With r2SCAN, we obtain for a (100) slab of Bi3Cs4F15O2 [Pmm2] (remark: perhaps lowered by a distortion) a surface energy σ of 0.08 J m⁻².
With r2SCAN+rVV10, we obtain for a (21-31) slab of sulphur [R-3] a surface energy σ of 0.18 J m⁻².
Calculations on a (12-30) slab of AlNO4 [P61] with r2SCAN yield a surface energy σ of 0.44 J m⁻².
With r2SCAN, we obtain for a (105) slab of ThCr2Si2-type Co2Si2Sr [I4/mmm] (no spin) a surface energy σ of 1.40 J m⁻².
With r2SCAN, we obtain for a (11-2) slab of Ca2O6ReTi [P21/c] a surface energy σ of 1.45 J m⁻².
Calculations on the (0001) surface of YCoSi2 [R-3m] (no spin) with r2SCAN yield a surface energy σ of 1.73 J m⁻².
With r2SCAN, we obtain for a (001) slab of CoLiMn2S4 [I-42m] a surface energy σ of 0.74 J m⁻².
With r2SCAN, we obtain for a (100) slab of Ba3Nb4O15Rh [P4/mbm] a surface energy σ of 1.03 J m⁻².
With r2SCAN, we obtain for the (311) surface of Nb3Cr3C [Fd-3m] (no spin) a surface energy σ of 3.21 J m⁻².
With r2SCAN+U, we obtain for a (001) slab of Cr2F13NaO5Tc4 [C2] a surface energy σ of 1.14 J m⁻².
Calculations on a (110) slab of Ir3RhS8Zn2 [P-43m] with r2SCAN (remark: may be polar) yield a surface energy σ of 1.19 J m⁻².
With r2SCAN, we obtain for a (11-22) slab of strontium peroxide [P-6m2] a surface energy σ of 0.14 J m⁻².
With r2SCAN, we obtain for a (11-20) slab of AlMg2Rh5V2 [R-3m] a surface energy σ of 1.83 J m⁻².
With r2SCAN+rVV10, we obtain for a (001) slab of ordered BiSbTe0.5Se2.5 [Pm] a surface energy σ of 0.16 J m⁻².
Calculations on the (221) surface of Mg2Ni2H [Cmce] (no spin) with r2SCAN yield a surface energy σ of 1.18 J m⁻².
Calculations on a (001) slab of ordered Ba0.25Sr0.75AgBi [P2/m] with r2SCAN+rVV10 yield a surface energy σ of 0.82 J m⁻².